formula  symmetry  method  bulk elastic modulus [GPa]
Ag4MgSc3  P4/mmm, #123  r2SCAN meta-GGA  82